Calculated properties

DFT (r2SCAN) predicts that Na2TiCrS4 (space group P2/m, #10) has a ρ of 3.107 g cm⁻³, a nearest-neighbor distance averaged over all atoms of 2.554 Å, a length of lattice vector a of 6.274 Å, a unit-cell edge length b of 3.599 Å, a c of 6.813 Å and a conventional unit cell angle β of 107.8 degrees.
DFT (r2SCAN) predicts that BaSrV2O7 (space group C2) has a ρ of 3.829 g cm⁻³, a nearest-neighbor distance averaged over all atoms of 1.853 Å, a length of lattice vector a of 7.829 Å, a unit-cell edge length b of 9.884 Å, a c of 5.000 Å and a conventional unit cell angle β of 100.3 degrees.
DFT (r2SCAN) gives cubic zirconium(IV) oxide (space group Fm-3m, #225) a ρ of 6.209 g cm⁻³, a nearest-neighbor distance averaged over all atoms of 2.204 Å, a length of lattice vector a of 5.089 Å and a d_min(Zr–any atom) of 2.204 Å. In experiments on it, the density is 5.89 g/cm³ (cubic, single crystal) and a = 5.124 Å (cubic).
DFT (r2SCAN) gives Ra4BiP3H4 (space group R3m, #160) a ρ of 5.717 g cm⁻³, a nearest-neighbor distance averaged over all atoms of 2.022 Å, a length of lattice vector a of 10.43 Å, a c of 11.20 Å and a d_avg (Bi site to first-shell neighbours) of 1.831 Å.